r2SCAN meta-GGA predicts that La4Cr3Os3O18 in Cm, monoclinic has a V/N of 12.4 Å³/atom.